{"compound": "ScAl3N4", "space_group": "P3m1, no. 156", "method": "at 0 K, r²SCAN", "largest linear electro-optic coefficient at constant strain [pm/V]": 2.22, "max. n³r^S/ε (ε parallel to the field) [pm/V]": 2.10, "clamped (n³r)_max [pm/V]": 26.3}
{"compound": "AuAlSnTe4", "space_group": "I-4", "system": "temperature: 600, bands: hse06, carriers: holes, doping: 19", "method": "strained cells' levels (r²SCAN, without spin-orbit coupling)", "deformation potential constant for holes [eV]": 3.0}
{"compound": "cerium oxyselenide", "space_group": "Pnnm, no. 58", "method": "r2SCAN", "remark": "without scattering by spins", "BTE-calculated LTC along the a axis at 300 K using r2SCAN [W m-1 K-1]": 6.99, "b-axis lattice thermal conductivity at 300 K from the Boltzmann transport equation with r2SCAN [W m-1 K-1]": 1.86, "lattice thermal conductivity κL in the c direction at 300 K from the phonon BTE with the r2SCAN functional [W m-1 K-1]": 6.34, "lattice contribution to the thermal conductivity at 300 K (directional average, single isotope per element, r2SCAN + BTE) [W m-1 K-1]": 5.12, "κL along the highest-κ direction at 300 K (r2SCAN, BTE) [W m-1 K-1]": 6.99}
{"compound": "TaMn", "space_group": "Pm-3m", "system": "(211) surface, no spin", "method": "r2SCAN", "vacuum work function [eV]": 3.83}
{"compound": "Ca2Pd3Zn", "space_group": "R-3m, no. 166", "system": "(01-15) surface", "method": "r2SCAN", "vacuum work function [eV]": 3.23}
{"compound": "Co3Pt", "space_group": "Pm-3m", "method": "r2SCAN", "E_f [eV/atom]": -0.08}
{"compound": "half-Heusler ScNiSb", "space_group": "F-43m, no. 216", "system": "temperature: 300, bands: hse06, carriers: holes, doping: 19", "method": "r²SCAN's bands fitted to HSE06's (without spin-orbit coupling)", "Eg (HSE06) of the input bands [eV]": 0.39}
{"compound": "Ti4Pt3", "space_group": "I4/mmm, no. 139", "method": "PBEsol", "E_f [eV/atom]": -0.75}
{"compound": "RbPr2LuRe2O12", "space_group": "C2/c, no. 15", "method": "r2SCAN", "remark": "4f moments left out", "magnetic moment [μB per atom]": 0.00}
{"compound": "Sc2NiOs3", "space_group": "R-3m, no. 166", "method": "r2SCAN", "orientationally averaged coefficient of linear thermal expansion αL at 300 K from fully quasiharmonic r²SCAN calculations [ppm/K]": 7.4, "percentage of the positive CTE contribution offset by negative-Grüneisen modes at 300 K (r2SCAN) [%]": 0.00, "absolute deviation from 8 × 10⁻⁶/K of the average CLTE between 300 and 1000 K, calculated with r²SCAN [ppm/K]": 0.5}
{"compound": "NaGeVO5", "space_group": "P2_1/c, no. 14", "system": "(10-2) surface", "method": "r²SCAN+rVV10", "surface formation energy [J/m^2]": 0.90}
{"compound": "RbTi4Ge4Te4", "space_group": "Cmmm, no. 65", "method": "r2SCAN", "E_f [eV/atom]": -0.72}
{"compound": "Zn3MoO4", "space_group": "P4_2/mmc, no. 131", "system": "temperature: 300", "method": "Boltzmann equation in r²SCAN+U", "remark": "without scattering by spins", "mean phonon thermal conductivity κph at 300 K calculated using r2SCAN with a Hubbard U correction [W m-1 K-1]": 21.8, "lowest directional κL at 300 K (r2SCAN+U, phonon BTE) [W m-1 K-1]": 19.25, "lattice thermal conductivity anisotropy κ_max/κ_min at 300 K (r2SCAN+U, BTE)": 1.20}
{"compound": "Na3BaTa4O12", "space_group": "Im-3, no. 204", "method": "r2SCAN", "minimum over directions of the r2SCAN phonon-limited resistivity ρ at 300 K [micro-ohm cm]": 29.53, "r2SCAN electrical resistivity anisotropy ratio (max/min)": 1.00, "r2SCAN electron-phonon resistivity at 77 K in the Ziman approximation [micro-ohm cm]": 2.10, "r2SCAN relative temperature coefficient of the electron-phonon resistivity, d(ln ρ)/dT, at 300 K [% per K]": 0.473, "r2SCAN Drude scattering time τ at 300 K [fs]": 20.6, "plasma energy ħω_p (r2SCAN) [eV]": 2.84}
{"compound": "BiCu2O4", "space_group": "C2/c, no. 15", "method": "r²SCAN+U", "volume per atom [Å³/atom]": 11.6}
{"compound": "Ag2Sn2Ge3P6", "space_group": "I-42m, no. 121", "system": "temperature: 300, bands: hse06, carriers: holes, doping: 19", "method": "AMSET without the carriers' screening of phonons (r²SCAN's bands fitted to HSE06's, with spin-orbit coupling)", "μh (AMSET, 300 K) [cm² V⁻¹ s⁻¹]": 399, "AMSET hole mobility along the second-best axis at 300 K [cm² V⁻¹ s⁻¹]": 260, "Fröhlich scattering fraction for holes in the impurity-free crystal at 300 K [%]": 93, "Fröhlich scattering rate for holes in the pristine material at 300 K [per ps]": 10.7, "μp from AMSET at 300 K and 10¹⁹ holes/cm³ [cm² V⁻¹ s⁻¹]": 204, "electrical conductivity σ computed with AMSET for 10¹⁹ cm⁻³ hole doping at 300 K [S/cm]": 327}